| crystal | case | functional | remark | result |
|---|---|---|---|---|
| scission of surface-bound HCOOH into surface-bound HCO and OH on Mo(110) predosed with F to 10.7 atoms/nm² | supercell area of 1.12 nm² | rev-vdW-DF2 | this method missed its lab check on clean surfaces' barriers; the layer has a lower arrangement that the search missed; the barrier may be too high, as the path starts above the reactants' lowest state; the layer rearranges into a higher form than its reference, and a lower one may exist; any barrier to entering the layer is left out | transition-state energy referenced to the vapor-phase reactant -0.89 eV |
| hydroxylated monoclinic ZrO2(-111), with 4.5 bridging OH per nm² | Cl atom (in Cl3Hf; bonded to Hf, and to Zr of the surface) of the adsorbed product of the step O-H* + HfCl4 → O-HfCl3* + HCl, coverage 0.75 per nm² | HSE06 ΔSCF on r2SCAN+rVV10 geometries | its lab check passed, but had no case like this; the product may have lower forms | E_B(Cl 2p3/2) (adsorbate-free surface E_vac = 0, calibrated to one experimental line) 202.99 eV |
| adsorbate-free Ir(111) | Cl atom (in Cl3Si; bonded to Si; one of 2 alike) of reacted Si2Cl6 (split into Cl2Si (on Ir), Cl3Si (on Ir) and Cl (on Ir)), adsorbate coverage of 0.98 per nm² | r2SCAN+rVV10 | other products may be lower | Cl-Si bond distance 2.06 Å; vertical position with respect to the top non-H surface atom prior to adsorption 3.7 Å |
| amorphous oxide of Ga and Zn in the atomic ratio 1:1 | Zn atom (neighbours O at 1.91, 1.96, 1.99 and 2.17 Å; nearest metal Ga at 2.85 Å; 4.55 Å from the defect) at an O vacancy (charge +1; the missing O was bonded to 2 Ga and 1 Zn; nearest metals Ga at 1.8 Å, Zn at 2.5 Å, Ga at 2.7 Å, Zn at 3.6 Å and Ga at 3.7 Å) | HSE06 on r2SCAN geometries | not checked against measurements; a learned potential made the glass; the isotropic part lacks core polarization; this form is never the stable one in HSE06 | A_iso(⁶⁷Zn) 10.4 MHz; smallest-magnitude principal component of the zinc-67 hyperfine interaction 9.9 MHz; ⁶⁷Zn HFC tensor principal value of intermediate magnitude 10.0 MHz; largest-magnitude principal value of the ⁶⁷Zn hyperfine tensor 11.2 MHz |
| gas-phase ion-pair formation e⁻ + RuCpMe(CO)2 → RuMe(CO)2⁺ + Cp⁻ + e⁻ | - | B2GP-PLYP-D3(BJ)//ωB97X-D3(BJ) | not checked against measurements | thermochemical threshold at 0 K 9.94 eV |
| the gas-phase dissociative electron attachment e⁻ + SiH2(SMe) → SiH2⁻ + SMe | - | r2SCAN-D4//ωB97X-D3(BJ) | not checked against measurements | thermochemical threshold at 0 K 1.63 eV |
| amorphous In-Ga oxide (In:Ga = 1:1) | H atom (neighbours Ga at 1.61 Å (which has 3 O), Ga at 2.00 Å (5 O); nearest O at 2.53 and 2.54 Å) at an O vacancy holding one H (charge 0; as H on metal; the missing O was bonded to 3 Ga; nearest metals Ga at 1.8 Å, In at 2.0 Å, Ga at 2.7 Å, Ga at 3.3 Å and Ga at 3.4 Å) | LAK on r2SCAN geometries | a learned potential made the glass; this form is never the stable one in HSE06 | N_s↑ − N_s↓ in the atom's PAW sphere 0.010 electrons |
| H atom transfer from adsorbed SiHCH₃ to the Si-terminated TaSi₂(101̄2) surface, leaving SiCH₃* | - | harmonic transition-state theory on RPBE//rev-vdW-DF2 | - | log10(k_rev/s⁻¹) at 300 °C, per site at unit coverages 11.1 |
| gas-phase reaction CH3CHCHCCH → CH2CHCHCCH + H | - | PBE0-D3(BJ) | - | Δ_rH(298 K) 329.9 kJ mol⁻¹; ΔS at 298 K and 1 bar 114 J/(mol K) |
| a free-standing (001) film of 6 cation layers cut from tetragonal (P42/nmc) Hf0.5Zr0.5O2 | indexed on a 3.6 × 3.6 × 5.2 Å cell, Hf and Zr in alternate planes, with 4 H2O taken up on each face per 26 Å² cell | r2SCAN+rVV10 | not checked against measurements; the film left that phase as it relaxed, and what it became depends on the search | surface excess energy per unit area relative to the parent crystal and gaseous H₂O at 0 K, averaged over both sides -1.245 J/m2; energy measured from the monoclinic (P21/c) bulk and a reservoir of free H₂O at 0 K -237.4 meV per cation |
| decomposition of adsorbed CCHCHCHCCHCHC to adsorbed CHCHCHC and adsorbed CCHCHC on the Rh(111) surface | - | RPBE//rev-vdW-DF2 | not checked against measurements | ΔE of reaction with adsorbates at infinite separation 0.24 eV |
| sixth transition state in the aqueous oxidation of the Si-Sn bond of SiF3-SnH3 (a cluster model of SiGeSn) by HO2⁻ | 3 further explicit waters, etchant at 1 mol/L, multistep oxidation; at this point: Si-Sn forms | ωB97M-V/SMD//B3LYP-D4 | - | Wiberg bond order between the central Si and the leaving Sn 0.35; IAO charge on the central Si atom 1.89 e; partial charge on the leaving tin from intrinsic atomic orbital analysis -0.04 e |